Simulation summary

With r2SCAN meta-GGA, we obtain for Cu2SrSnSe4 [I-42m] a cell length a of 6.729 angstrom, a cell parameter along the c axis of 8.901 angstrom, a mass per unit volume of 5.350 g/cm³, an average nearest-neighbor distance of 2.586 angstrom, a shortest Se–neighbor distance in the first coordination shell of 2.507 angstrom and a longest center-to-vertex distance in the Se coordination polyhedron of 2.539 angstrom.
Calculations on ordered Cr2Al0.5Ga0.5 [P4/nmm] with HSE06 hybrid DFT (remark: doubtful: a missing or small moment may come from starting with too little spin, or none) yield a formation energy from the elements of 0.6 eV per atom.
Calculations on Fe3As [Pm-3m] with r2SCAN meta-GGA yield a density of states within about 0.2 eV of the Fermi energy of 0.391 states/eV per atom, an average Fermi velocity of 5.386 10⁵ m/s, a spin polarisation near the Fermi level of -19.22 %, a polycrystalline shear modulus in the Voigt-Reuss-Hill approximation of 67.16 GPa, a VRH-averaged elastic modulus E of 176.4 GPa and a c11 of 213.8 GPa.
Calculations on WMo2CrC4 [Cm] with MACE-MPA-0 (machine-learned potential) yield a formation energy from the elements of 0.0 eV per atom.